{"compound": "Ba2PbRu3O9", "space_group": "R-3m", "method": "r²SCAN", "cell volume per atom [Å^3/atom]": 14}